First-principles data

At the r²SCAN level, the Ca<sub>3</sub>Ni<sub>7</sub>B<sub>2</sub>(10-11) surface (R-3m, rhombohedral) (top layer a half-occupied layer of Ca, then Ni, Ca and B) shows a specific surface energy of 1.5 J/m^2. According to r2SCAN+U, the (10-11) surface of CaMn(BO3)2 (R-3) (ending in O over half a plane of Ca and B) has a specific surface energy of 1.1 J/m^2. At the r²SCAN level, the Y<sub>4</sub>GeN<sub>3</sub>(10-10) surface (P6<sub>3</sub>/mmc, hexagonal) (top layer Y<sub>2</sub>GeN<sub>2</sub>, then Y<sub>4</sub>N<sub>2</sub>) shows a specific surface energy of 1.8 J/m^2. According to r²SCAN, the Gd<sub>6</sub>IrO<sub>12</sub>(11-20) surface (R-3, rhombohedral) (top layer Gd, then O) has a specific surface energy of 1.2 J/m^2. According to r2SCAN+rVV10, the CdZnTe<sub>2</sub>(010) surface (Cm, monoclinic) (top layer CdZnTe<sub>2</sub>, then CdZnTe<sub>2</sub>) has a specific surface energy of 0.3 J/m^2. At the r²SCAN level, the La<sub>3</sub>Pd<sub>2</sub>ZnIn<sub>3</sub>(10-10) surface (P-62m, hexagonal) (top layer a half-occupied layer of LaZnIn, then In) shows a specific surface energy of 1.1 J/m^2. According to r²SCAN, the Ti<sub>5</sub>RhSb<sub>2</sub>(101) surface (I4/mcm, tetragonal) (top layer a half-occupied layer of TiRh, then Ti) has a specific surface energy of 1.6 J/m^2. At the r2SCAN+rVV10 level, the Ba<sub>10</sub>Bi<sub>4</sub>O<sub>3</sub>(103) surface (I4/mmm, tetragonal) (top layer a half-occupied layer of Ba, then BaO) shows a specific surface energy of 0.6 J/m^2. According to r2SCAN+rVV10, the AgCd<sub>2</sub>InSe<sub>4</sub>(001) surface (I-42m, tetragonal) (top layer a half-occupied layer of Cd, then 2 Se) has a specific surface energy of 0.5 J/m^2. According to r²SCAN, the Fe<sub>2</sub>Pt<sub>3</sub>(100) surface (Fdd2, orthorhombic) (top layer Pt, then Fe) has a specific surface energy of 1.7 J/m^2. According to r²SCAN, the Hf<sub>3</sub>CN<sub>2</sub>(011) surface (Immm, orthorhombic) (top layer a half-occupied layer of Hf, then N, Hf and C) has a specific surface energy of 2.7 J/m^2. According to r²SCAN, the BaPt<sub>2</sub>Sb<sub>2</sub>(110) surface (C2/m, monoclinic) (top layer Sb, then BaPtSb) has a specific surface energy of 0.6 J/m^2. According to r²SCAN, the Ba<sub>2</sub>Cu<sub>2</sub>IrO<sub>6</sub>(0001) surface (R-3m, rhombohedral) (top layer Ba, then CuO<sub>3</sub>) has a specific surface energy of 0.8 J/m^2. According to r²SCAN, the PtSnSe(010) surface (Pca2<sub>1</sub>, orthorhombic) (top layer Se, then Pt) has a specific surface energy of 0.6 J/m^2. According to r2SCAN+U, the (110) surface of cobaltous chromate (CoCrO<sub>4</sub>) (Cmcm, orthorhombic) (top layer O, then Cr and 2 O) has a specific surface energy of 0.8 J/m^2. According to r²SCAN, the ScHf<sub>3</sub>N<sub>4</sub>(110) surface (Pm-3m, cubic) (top layer a half-occupied layer of Hf<sub>2</sub>N<sub>2</sub>, then ScHfN<sub>2</sub>) has a specific surface energy of 2.4 J/m^2. According to r²SCAN, the (31-1) surface of Er2Mo2C3 (C2/m) (ending in Mo over Er2C3) has a specific surface energy of 1.7 J/m^2. According to r2SCAN+rVV10, the (011) surface of C10H14CdN4O4 (P-1) (ending in H over H (out of NH2), C, C (out of CN), C, H, N (out of CN), NH (out of NH2), H and C) has a specific surface energy of 0.2 J/m^2. At the r²SCAN level, the Li<sub>7</sub>Sn<sub>2</sub>(010) surface (Cmmm, orthorhombic) (top layer Sn, then Li) shows a specific surface energy of 0.7 J/m^2. According to r²SCAN, the (10-10) surface of TiCr2AlC2 (P63/mmc) (ending in 0.5 Al (out of TiAl) over Cr (out of CrC), C (out of CrC), TiAl0.5 (out of TiAl) and CrC) has a specific surface energy of 2.0 J/m^2. At the r2SCAN+U level, the MgZnMnF<sub>6</sub>(10-10) surface (P-31c, trigonal) (top layer ZnF<sub>2</sub> (out of MgZnF<sub>4</sub>), then MgF<sub>2</sub> (out of MgZnF<sub>4</sub>) and Mn<sub>2</sub>F<sub>4</sub>) shows a specific surface energy of 0.8 J/m^2. According to r²SCAN, the YCoGa<sub>5</sub>(100) surface (P4/mmm, tetragonal) (top layer a half-occupied layer of Ga, then YCoGa<sub>2</sub>) has a specific surface energy of 1.4 J/m^2. At the r2SCAN+rVV10 level, the TlSe-type thallium monosulfide(110) surface (top layer a half-occupied layer of Tl, then S) shows a specific surface energy of 0.3 J/m^2. According to r²SCAN, the Nb<sub>2</sub>RhAl<sub>3</sub>(10-10) surface (P6<sub>3</sub>/mmc, hexagonal) (top layer Nb<sub>2</sub>Al, then 2 Al) has a specific surface energy of 2.0 J/m^2. At the r²SCAN level, the (001) surface of Y2O2(SO4) (C2/c) (ending in Y over O) shows a specific surface energy of 1.0 J/m^2. According to r²SCAN, the SrCa<sub>2</sub>V<sub>2</sub>O<sub>8</sub>(01-12) surface (R-3, rhombohedral) (top layer O, then Ca) has a specific surface energy of 0.8 J/m^2. At the r²SCAN level, the (10-11) surface of Li2BaMg2Si2 (R-3m) (ending in Li over Si) shows a specific surface energy of 0.6 J/m^2. According to r2SCAN+rVV10, the Ba<sub>5</sub>As<sub>4</sub>(001) surface (Cmce, orthorhombic) (top layer 2 Ba, then As) has a specific surface energy of 0.6 J/m^2. At the r²SCAN level, the (001) surface of Ca3MgIn (Cmcm) (ending in Ca3MgIn over Ca3MgIn) shows a specific surface energy of 0.6 J/m^2. According to r²SCAN, the polar orthorhombic zirconium oxide(010) surface (top layer O, then Zr, O and O) has a specific surface energy of 1.9 J/m^2. As measured, ZrO2 (monoclinic, P21/c) has a mean surface energy of 2.9 J/m² (surface enthalpy, hydrated surface, averaged over facets, calorimetry on nanoparticles). According to r²SCAN, the Ca<sub>2</sub>ZrO<sub>4</sub>(010) surface (Pbam, orthorhombic) (top layer O, then Ca) has a specific surface energy of 1.3 J/m^2. At the r2SCAN+rVV10 level, the (11-20) surface of Li(O2)4 (R-3m) (ending in half a plane of O over LiO4) shows a specific surface energy of 0.3 J/m^2.